Computed values

At the DFT (r2SCAN) level, the (001) facet of tetragonal TiRh (terminated by Rh over Ti) shows a work function Φ of 4.46 eV.

At the hybrid DFT (HSE06) level, a disordered solid solution of Ba0.214Sr1.786In2O5 [Ima2, no. 46] shows a calculated fundamental gap including spin–orbit effects of 2.30 eV, a calculated lowest direct bandgap of 2.30 eV and a calculated bowing constant of the band gap of -0.12 eV.

According to hybrid DFT (HSE06), the germanium-hydrogen pair (Ge(Ga)–H(i)) in β-Ga2O3 (remark: shallow levels aren't counted) has a highest stable charge state of 2 e and a lowest stable net charge of 0 e.

At the DFT (r2SCAN) level, the (001) facet of Pd5AuGe [P4/mmm, no. 123] (terminated by 2 Pd over Ge) shows a work function Φ of 4.85 eV.

According to hybrid DFT (HSE06), the (331) facet of BiAlO4 [Cmmm, no. 65] (terminated by O over BiAlO2, from the bulk band edges) has an ionization energy of 8.66 eV.

According to hybrid DFT (HSE06), the (110) facet of Sr2CuF6 [Cmce, no. 64] (terminated by a half layer of F over Sr, from the bulk band edges) has a CBM depth below vacuum of 2.28 eV.

At the DFT (r2SCAN) level, the (210) facet of Ba6In2O [Fm-3m, no. 225] (terminated by a half layer of Ba2In2 over Ba) shows an outward relaxation of surface In atoms relative to the slab center of -2.21 angstrom and an outward relaxation of surface Ba atoms relative to the slab center of -1.01 angstrom.

According to DFT (r2SCAN), the (110) facet of Ba2InGaO5 [Imma, no. 74] (terminated by a half layer of InO over Ba, from the bulk band edges) has an ionization energy of 4.22 eV.

At the DFT (r2SCAN) level, the (101) surface of PuRuB2 [Pnma] (ending in Ru over 2 Pu) shows a work function Φ of 2.64 eV.

At the r2SCAN with HSE06 band edges level, antisite sulfur on the arsenic sublattice in Ag3AsS4 [Pmn21, no. 31] (Δμ at the growth limit of lowest defect ΔHf) shows a formation energy (EF = Eg/2) of 1.76 eV.

At the r2SCAN+rVV10 level, SrGe2P2 [R-3m, no. 166] shows a layer thickness z_max − z_min from atomic coordinates of 6.56 angstrom, a single-layer strain on separation from the parent crystal of -2.3 %, an interlayer d-spacing of the bulk of 8.39 angstrom and a d_min (interlayer, atom to atom) of 3.01 angstrom.

At the DFT (r2SCAN) level, the (110) surface of lacunar spinel GaV4Se8 [F-43m] (ending in Se over Se and V) shows a work function Φ of 5.26 eV.

At the DFT (r2SCAN) level, a neutral vacancy on the beryllium sublattice in BeP2 [C2/c, no. 15] (8f position, fractional coordinates 0.08, 0.19, 0.08, beryllium-rich environment) shows an unrelaxed defect formation energy of 3.44 eV and a net moment change of 0.0 μB.

At the DFT (r2SCAN) level, the (001) surface of AlTiN2 [P4/mmm] (ending in AlN over TiN and, on the other side, ending in TiN over AlN) shows an average surface energy of 1.45 J m⁻² and an average isotropic surface stress (positive = tensile) of 4.7 N/m.

At the r2SCAN+rVV10 with HSE06 band edges level, magnesium substituting for lithium in Li2HPO3·H2O [P21/c, no. 14] (Wyckoff position 4e at (0.19, 0.68, 0.61), chemical potentials fixed by the host's decomposition products) shows an E_form at the VBM (q = +1) of -2.82 eV and an E_form at the VBM (q = -1) of 7.28 eV.

At the DFT (r2SCAN) level, the platinum-hydrogen pair (Pt(Si)–H(i)) in Si shows a charge-state transition level (+/0) referenced to the VBM of 0.17 eV and a charge-state transition level (0/-) referenced to the VBM of 0.53 eV.